Calculated properties

r2SCAN+U predicts that V(BF4)F (space group I-4) has a calculated band gap of 3.5 eV. r2SCAN+rVV10 fit to orders, mean field gives CrSCl (space group Pmma) (transition: Néel) a T_N^MF (total-energy mapping) of 680 K. r2SCAN+U gives La$_{3}$Mn$_{2}$NbO$_{9}$ (space group P$\bar{3}$m1) a total magnetic moment per atom of 0.0 μB per atom. r²SCAN gives K$_{2}$CeS$_{3}$ (space group Cmmm) a mean atomic volume of 30 Å³/atom.